Calculated properties

HSEsol+SOC run on ReS6V2 (space group Cm) finished: calculated band-gap energy = 0.0 eV
OFR2 run on BeCd3Zn6S10 (space group Pm) finished: effective mass of electrons = 0.18 m₀